WC run on NiAs-type aluminum phosphide (space group P63/mmc) finished: density of states at the Fermi level = 0.172 states/eV per atom, average vF = 5.792 10⁵ m/s, ΔE relative to the WZ phase = 183.6 meV per atom